First-principles data

At the HSE06 hybrid DFT level, TeS in #1 shows a computed band gap of 1.20 eV.

At the DFT (PBEsol) level, Na₂ThP₂ in #164 (uniaxial [0001] strain of +3%) shows a computed band gap of 1.30 eV.